First-principles data

* LaLu5Ru2Rh2 [P4mm]: r²SCAN (remark: the magnetic order is undecided) largest site-resolved magnetic moment 0.06 μB, μ_0M_s 0.02 T, abs((N_↑ − N_↓)/(N_↑ + N_↓)) at EF 27 %, magnetic energy difference ΔE = E_other − EFM (lowest-energy other order) 3 meV per magnetic atom